## orthorhombic vanadium(IV) oxide(110) surface (space group Cmcm, no. 63), film 14.0 angstroms in thickness
PBEsol results
workfunction: 4.55 eV
experimental value: VO2 (P21/c): work function 4.81 eV

## cubic CoV(110) surface (space group Pm-3m, no. 221), film 10.1 angstroms in thickness
r²SCAN results
remark: doubtful
workfunction: 4.37 eV

## Fe3Sn (space group P63/mmc), (10-10) surface, 13.9 Å film
HSE06 results
remark: doubtful
workfunction: 4.46 eV

## tetragonal elemental rubidium(001) surface (space group I4/mmm, no. 139), film 16.0 angstroms in thickness
WC results
workfunction: 0.77 eV
experimental value: Rb (bcc, Im-3m): work function 2.2 eV